When a gain peak (mostly the O-H stretch of hydrogen-bonded OH bonded to Si; the higher in wavenumber of 2 such) in the infrared difference spectrum (after less before, reacting groups only, field normal to the surface, 20 cm-1 line width) of the step O-H* + SiMe3(OMe) → O-SiMe2(OMe)* + CH4 on α-cristobalite SiO2(101) with 4.9 single silanols per nm² (1.6 nm² cell) is calculated with r²SCAN+rVV10 (remark: not checked against measurements; the product may have lower forms), the gain in integrated IR intensity per cell, taken as that of one line of matching height is 200 km/mol.